Calculations on SiO$_{2}$ in the CHA framework with sulfur at 1 bridging sites with the DFT code (rVV10) yield a bulk modulus B of 38.7 GPa, a static relative permittivity of 3.06 and a binding energy E$_{b}$ of adsorbed H$_{2}$O of 41.1 kJ mol⁻¹.
Calculations on ThBeAsN (R-3m, rhombohedral) with HSE06+D3 yield a computed VBM–CBM gap of 1.54 eV.
With HSE06+D3, we obtain for SnS2 (Fd-3m) an average volume per atom of 22.3 A^3/atom.
With r²SCAN+rVV10, we obtain for LiBiOCl$_{2}$ (P4/nmm, tetragonal) a computed VBM–CBM gap of 3.01 eV.